Ta₂Mo₄C₅ (tantalum molybdenum carbide) (P1) by SOGGA (remark: doubtful: it includes the strain energy of another functional's geometry) => energy of mixing from Mo6C5 and Ta6C5 in the C2/m structure -8.497 meV/atom